First-principles data

r²SCAN + a Boltzmann size-effect model gives fluorite-type PtGa₂ [Fm-3m, cubic] (orientation-averaged, single crystal, diffuse surface scattering (p = 0)) (remark: not checked against measurements; its bulk resistivity comes from a calculation that missed its lab check) a resistivity of a 5 nm wide square wire at 295 K of 26.5 micro-ohm cm, a resistivity of a 10 nm wide square wire at 295 K of 18.4 micro-ohm cm, a resistivity of a 20 nm wide square wire at 295 K of 14.4 micro-ohm cm and a resistivity of a 50 nm wide square wire at 295 K of 12.1 micro-ohm cm.

PBEsol + Boltzmann transport with a constant mean free path gives rock-salt YP [Fm-3m] (r2SCAN structure) (remark: not checked against measurements) a transverse orbital magnetoresistance Δρ/ρ at Bλ = 100 T nm (averaged over three axes) of 1.7 %, a transverse orbital magnetoresistance Δρ/ρ at Bλ = 1000 T nm (averaged over three axes) of 87 %, a longitudinal orbital MR ratio [ρ(B) − ρ(0)]/ρ(0) at Bℓ = 100 T nm, three-axis mean of 0.13 % and a longitudinal orbital MR ratio [ρ(B) − ρ(0)]/ρ(0) at Bℓ = 1000 T nm, three-axis mean of 1.9 %.

optB88-vdW//rev-vdW-DF2 predicts that Ru(C₆H₆)* → Ru* + C₆H₆* on the Ru(10-15) surface (remark: the same calculation in rev-vdW-DF2 missed its lab check) has an energy barrier for the surface reaction from the adsorbed initial state of 0.87 eV.

r²SCAN+rVV10 predicts that HI/Co(0001), clean surface (undissociated, 1.19 molecules/nm²) (remark: this method missed its lab check; at best metastable, as a reacted form is lower in r2SCAN+rVV10) has an adsorption energy E_ads (negative = exothermic) of -0.65 eV.

PW6B95-D3(BJ)//ωB97X-D3(BJ) gives an intermediate minimum on the potential energy surface for the gas-phase ligand exchange NiCl₂ + AlH₃ → NiHCl + AlH₂Cl (triplet spin state, new bonds formed and old bonds not yet broken) (remark: not checked against measurements) an enthalpy relative to the separated reactants at 298 K of -181.5 kJ mol⁻¹.

optB88-vdW//rev-vdW-DF2 predicts that the reaction Al(C₂H₅)₂* + ScCl₃* → Al(C₂H₅)₂Cl* + ScCl₂* on the Al/Sc-terminated Al₃Sc(111) surface (remark: this method puts whole depositions too far uphill) has a reaction energy with each species adsorbed separately of 0.71 eV.

HISS gives interstitial oxygen in amorphous indium gallium zinc oxide (In:Ga:Zn = 4:1:1) (at a site where it rests at charge 0 as a peroxide ion, with O bonded to Ga at 1.94 Å, Zn at 2.11 Å, In at 2.47 Å, and O bonded to In at 2.25 Å, In at 2.29 Å) (remark: a learned potential made the glass; not checked against measurements, and a related check on crystals missed; a single hole may be bound too weakly; one site in one model) a (0/-1) thermodynamic transition level below the conduction band edge of 1.48 eV, a (-1/-2) thermodynamic transition level below the conduction band edge of 0.90 eV, a (0/-1) thermodynamic transition level above the valence band edge of 1.62 eV and a (-1/-2) thermodynamic transition level above the valence band edge of 2.20 eV.

r²SCAN-D4//ωB97X-D3(BJ) predicts that gaseous ZrCl2(NEt2)⁻ (singlet, anion of: dichloro(diethylamido)zirconium) has an electronic energy of the triplet state with respect to the singlet state of 0.00 eV.

DFT (r2SCAN) predicts that rhodium monoboride [P6₃/mmc, hexagonal] (DFT-r2SCAN optimised crystal structure) has an average Fermi velocity of 8.68 ×10⁵ m/s.

DFT (r2SCAN) predicts that an In atom (bonded to 6 O; 3.07 Å from the defect) at interstitial H (charge -1; as H on metal; nearest metals Zn at 1.7 Å, Zn at 1.8 Å, In at 3.1 Å, In at 3.4 Å and Zn at 3.7 Å) in amorphous InGaZnO4 of low density (5.24 g/cm³) (remark: not checked against measurements; a learned potential made the glass; the structure isn't a minimum in HSE06; usually not the lowest form at this charge; includes a lasting rearrangement of the glass; without the cell's charged background, about 0.2 eV higher per unit of positive charge; with the core hole its sign may differ) has an initial-state ΔBE(In 1s) vs. the In mean in the defect-free film of -0.11 eV and an initial-state In 1s core-level shift (CLS) from the same atom's binding energy in the pristine structure of -0.05 eV.

HISS gives Re(Hf) in baddeleyite-type hafnium oxide (spin magnetic moments of 1 and 0 μB in charge states -2 and -3, respectively, metastable in charge state -2) (remark: one charge is never the lowest (negative U); the host also self-traps holes; such values missed their lab check) a full width at half maximum of the emission band at 0 K for hole capture at charge -3 of 0.50 eV.

PBE0-D3(BJ)//ωB97X-D3(BJ) gives the vapor-phase ligand metathesis of VOCl₃ with BH₃ giving VH(O)Cl₂ and BH₂Cl (remark: not checked against measurements) an enthalpy change at 298 K from the separated reactants to the singlet activated complex of step 1 of 2 of -25.2 kJ mol⁻¹.

r²SCAN+rVV10 predicts that Pca2₁ Hf₀.₅Zr₀.₅O₂ with 6.25% Ce on the cation sites (unstressed, one Hf₁₅Zr₁₅Ce₂O₆₄ SQS, uniform polarization inversion, polar → tetragonal → reversed polar) has an average anion displacement during polarization switching, measured against the cations of 0.561 angstrom and a mean effective charge of an anion over its switching displacement of -1.95 e.

r²SCAN+rVV10 predicts that a C atom (bonded to 3 H and N; one of 10 alike) of intact adsorbed Ta(NMe2)5 on bare TiN(100) (coverage 0.86 per nm²) has a length of the shortest carbon–hydrogen bond of 1.08 angstrom, a largest bonded C–H distance of 1.11 angstrom, an internuclear distance of the carbon-nitrogen bond of 1.47 angstrom and a vertical distance above the highest heavy atom of the adsorbate-free surface of 2.7 angstrom.

optB88-vdW//rev-vdW-DF2 predicts that Cu(111) with adsorbed CH₃CNCH₃ (remark: the same calculation in rev-vdW-DF2 missed its lab check) has a formation energy taking CH₄(g), NH₃(g) and H₂(g) as reference states of 3.20 eV.

r²SCAN+rVV10 predicts that wurtzite AlN co-doped with Zn (4.17% of cation sites) and Sn (4.17% of cation sites) (0 GPa, Al₄₄Zn₂Sn₂N₄₈ quasirandom supercell, single configuration, one polar domain) (remark: not checked against measurements) has an elastic constant C11 of 391 GPa, an elastic constant C12 of 138 GPa, an elastic constant C13 of 107 GPa, an elastic constant C33 of 374 GPa and an elastic constant C44 of 115 GPa.

PBEsol + defect scattering theory predicts that off-center N on Cu's site in CuAl [C2/m] (the 4i Cu site whose nearest neighbor is Al at 2.38 Å, cell with β = 125°) (remark: not checked against measurements) has an isotropic average of the dilute-limit defect resistivity per at.% of 23.6 μΩ cm per at.%.

r²SCAN+rVV10 predicts that single Ag atom on freestanding 1H-MoS₂ monolayer with two adjacent S vacancies in the top S layer (at the top of the penetration barrier) has a vertical displacement from the sheet midplane, upward positive of 0.44 angstrom, an atoms-in-molecules (AIM) charge on Ag of 0.05 e, a local magnetic moment on the Ag atom from Hirshfeld partitioning of 0.04 μB, a total magnetic moment of 1 μB, a r_min(Ag–S) of 2.45 angstrom and a r_min(Ag–Mo) of 2.60 angstrom.

r²SCAN+rVV10//rev-vdW-DF2 predicts that Mo(CO)₆* + O* -> Mo(CO)₅* + CO₂* on Mo (110) (remark: the same calculation in rev-vdW-DF2 missed its lab check; a lower path, on which other bonds change too, may exist) has an activation barrier from reactants adsorbed at infinite separation of 1.87 eV.

DFT (r2SCAN) predicts that an In atom (bonded to 6 O; 2.87 Å from the defect) at interstitial H (charge -1; as a hydroxyl; nearest metals Ga at 2.3 Å, In at 2.5 Å, In at 2.7 Å, In at 2.9 Å and Zn at 3.2 Å) in amorphous oxide with a metal composition of In:Ga:Zn = 2:2:1 (remark: such values missed their lab check, which had only other elements; a learned potential made the glass; metals trap two of the electrons, and in HSE06 such forms are almost never as stable as charge +1) has a nuclear quadrupole interaction constant C_Q(¹¹⁵In) of 152 MHz and a ηQ of 0.70.

DFT (r2SCAN) gives an O atom (bonded to 1 Ga and 3 Zn; 3.18 Å from the defect) at an O vacancy (charge 0; the missing O was bonded to 1 In and 3 Zn; nearest metals Zn at 1.5 Å, Zn at 1.7 Å, Zn at 1.8 Å, In at 2.3 Å and Zn at 3.3 Å) in amorphous In-Ga-Zn oxide (In:Ga:Zn = 1:1:4) (remark: not checked against measurements; a learned potential made the glass; with the core hole its sign may differ) an initial-state ΔBE(O 1s) vs. the O mean in the defect-free film of -0.17 eV and an initial-state O 1s core-level shift (CLS) from the same atom's binding energy in the pristine structure of 0.13 eV.

RPBE gives grain boundary self-diffusion along the (10-11)[1-210] symmetric tilt boundary in hcp Ti (remark: the same calculation in r2SCAN missed its lab check) a titanium self-interstitial formation energy of 1.94 eV.

LDA on r²SCAN+rVV10 geometries gives a free-standing (-111) film of 5 cation layers cut from monoclinic (P21/c) ZrO2 (with 1 H2O taken up on each face per 44 Å² cell) (remark: the same calculation in r2SCAN+rVV10 missed its lab check) an E_surf (mean of both faces, relative to the crystal and free H2O at 0 K) of 0.68 J/m² and an adsorption energy per H₂O relative to the bare film (negative if favorable) of -1.710 eV.

r²SCAN with half a core hole gives an O atom (of a hydroxyl; neighbours Zn at 2.01 Å (which has 4 O), In at 2.17 Å (5 O), In at 2.30 Å (6 O); H at 1.002 Å; 1.0 Å from the defect) at interstitial H (charge +1; as a hydroxyl; nearest metals Zn at 2.2 Å, Ga at 2.5 Å, In at 2.7 Å, In at 2.7 Å and In at 2.7 Å) in amorphous oxide with a metal composition of In:Ga:Zn = 5:1:3 (1 eV smearing, energy calibration from the experimental ZnO peak position) (remark: not checked against measurements; a learned potential made the glass; the structure isn't a minimum in HSE06) an O K-edge XAS peak cross-section (1st of 2 peaks) of 0.83 Mb and a peak absorption cross section at the oxygen K edge (2nd peak out of 2) of 1.40 Mb.

HSE06 + Boltzmann transport with a constant mean free path gives Li2Ca2Ta3O10 [I4/mmm] (r2SCAN structure) (remark: not checked against measurements) a transverse orbital magnetoresistance Δρ/ρ at Bλ = 100 T nm (averaged over three axes) of 0.80 %, a transverse orbital magnetoresistance Δρ/ρ at Bλ = 1000 T nm (averaged over three axes) of 43 %, a longitudinal orbital MR ratio [ρ(B) − ρ(0)]/ρ(0) at Bℓ = 100 T nm, three-axis mean of 0.025 % and a longitudinal orbital MR ratio [ρ(B) − ρ(0)]/ρ(0) at Bℓ = 1000 T nm, three-axis mean of 0.38 %.

r²SCAN-D4//ωB97X-D3(BJ) gives the gas-phase dissociative electron attachment e⁻ + GaMe2(SiMe3) → GaMe(SiMe3)⁻ + CH3 (remark: not checked against measurements) a 0 K thermochemical limit for the reaction of 1.88 eV.

r²SCAN on HSE06 geometries predicts that a nearest-neighbor O(N)–Ge(Si) pair in β-silicon nitride (charge 0, spin 1/2, on the N site with 3 Si at a mean 1.73 Å, about Cs symmetry, nucleus: O with 2 Si at 1.64 Å, part of the defect, 3.21 Å from the atom with the most spin) (remark: this charge is never the stable one; in a test radical the isotropic part was over 25% off the all-electron value) has an isotropic hyperfine parameter a for ¹⁷O of 0.42 MHz and an electron–nuclear dipolar coupling constant T for ¹⁷O (A∥ = A_iso + 2T) of -0.13 MHz.

r²SCAN+rVV10 gives a polar o-phase (Pca21) Hf₀.₅Zr₀.₅O₂ (011) film with 8 layers of metal ions and vacuum on both sides (c as the polar axis, Hf layers alternating with Zr layers, each surface carrying 3 adsorbed HCl per 37 Å²) (remark: the same calculation in HSE06 missed its lab check; it may have no barrier to the lower form; some molecules are loosely bound and turn easily; sensitive to the arrangement of H; only metastable; the k-mesh can miss a band edge) an ionization energy from the bulk VBM at the positive polar surface of 7.77 eV and a bulk-referenced ionization potential of the negatively polarized surface of 9.97 eV.

transition-state theory on r²SCAN+rVV10 gives the reaction O-H* + MoCl5 → O-MoCl4* + HCl at a full inhibitor layer of acetylacetone (enol) (bound by Hacac + OH* → C5H7O2* + H2O; 3.6 per nm²) on amorphous Al2O3 with 7.2 OH per nm² (1.11 nm² cell, gas at 10 Pa) (remark: not checked against measurements; a surface atom is drawn up, over an unknown barrier; an unconfirmed saddle; one patch of a glass that a learned potential made; the adsorbed precursor is ionized, so this holds only at about one per cell; the slab has a lower form; with estimated vibrations) an Arrhenius activation energy of the reaction from the adsorbed state at 400 °C of 1.93 eV, a log10 of the attempt frequency for reaction from the adsorbed state in s⁻¹ at 400 °C of 10.3 and a log10 of the rate constant from the adsorbed state in s⁻¹ at 400 °C of -4.1.

ωB97M-V/SMD//B3LYP-D4 with 12 explicit outer waters predicts that the aqueous conversion of SiF(OH)₃ and H₂O into the SiF(OH)₄⁻ anion and H⁺ (remark: this method missed its lab check; the method's mean absolute error on like measurements is 1.6 log units) has an acid dissociation exponent at 25 °C of 7.5 and a ΔrG° at 25 °C of 42.7 kJ mol⁻¹.

DFT (r2SCAN) predicts that a Zn atom (neighbours O at 1.84, 1.91 and 2.05 Å; nearest metal Zn at 2.87 Å; 2.02 Å from the defect) at an O vacancy (charge +1; the missing O was bonded to 2 Ga and 2 Zn; nearest metals Ga at 1.7 Å, Zn at 2.0 Å, Ga at 2.5 Å, Zn at 2.7 Å and Zn at 2.9 Å) in a-GaZnO (Ga:Zn = 1:1) (remark: a learned potential made the glass; this form is never the stable one in HSE06) has a s-projected atomic spin population (PAW sphere) of 0.013 electrons, a p-electron spin moment of the atom within its PAW sphere of 0.027 electrons and a local d spin magnetization in the PAW sphere of 0.015 electrons.

transition-state theory on r²SCAN+rVV10 predicts that one CO2 molecule in Si₂₇C₁₈O₄₅H₅₄ supercell representing low-k OSG (SiCOH) with 2 terminal methyls per 3 Si (bottleneck of one cell, d(center–nearest atom) = 1.94 Å in the unperturbed host, guest–host d_min = 2.41 Å for O···H) (remark: not checked against measurements; the glass is a bond-switching model; what the saddle joins is unconfirmed; the top is approximate, as no saddle converged; uncertain by an order of magnitude or more; a real film may be far more permeable) has a decadic logarithm of the gas permeability coefficient in mol·m⁻¹·s⁻¹·Pa⁻¹ for that cell at infinite dilution and 25 °C of -12.5, a decadic logarithm of the gas permeability coefficient in mol·m⁻¹·s⁻¹·Pa⁻¹ for that cell at infinite dilution and 200 °C of -13.2 and a decadic logarithm of the gas permeability coefficient in mol·m⁻¹·s⁻¹·Pa⁻¹ for that cell at infinite dilution and 400 °C of -13.5.